Calculated properties

At the GGA-PBEsol level, Sc substituting for Ag in PtAg3 (Pm-3m) (1 in 24) shows an energy of substitution of -2.69 eV.
At the mBEEF level, the point defect Sb_Se in tetragonal PdCu2GeSe4 (I-42m, No. 121) (1 in 16) (remark: doubtful: it includes the strain energy of another functional's geometry) shows an energy of substitution of 0.31 eV.
At the r²SCAN+rVV10 level, Ge substituting for In in InGaAl2N4 (P-42c) (1 in 4) shows an energy of substitution of 1.44 eV.
According to HSE, Ta substituting for Nb in Nb2IrRh (P4/mmm) (1 in 16) has an energy of substitution of -0.22 eV.
According to DFT-LDA, the point defect Sn_Sb in tetragonal Ga4GeSb2Se (I-42m, No. 121) (1 in 10) (remark: doubtful: it includes the strain energy of another functional's geometry) has an energy of substitution of 0.74 eV.
At the MACE-MPA-0 (machine-learned potential) level, Ir substituting for Sr in tetragonal SrHfO3 (I4/mcm) (1 in 6) shows an energy of substitution of 9.76 eV.
According to OFR2, the point defect Lu_Y in rhombohedral GaY2Te (R-3m, No. 166) (1 in 14) (remark: doubtful: it includes the strain energy of another functional's geometry) has an energy of substitution of 0.33 eV.
At the r²SCAN level, the point defect Al_Pt in hexagonal PtLuAs (P6_3/mmc, No. 194) (1 in 12) shows an energy of substitution of 1.12 eV.